DFT results

interstitial oxygen near the 4H-SiC(11-20)/SiO2 interface (7.4 Å into 4H-SiC from interface 2, bonded to 1 C + 2 Si at charge +2 and to 4 Si at charge -2) was studied in HISS (remark: one site in one model; its depth differs with its charge; the same calculation in HSE06 missed its lab check), where its E_t − E_v (0/-2), 4H-SiC equals 2.96 eV.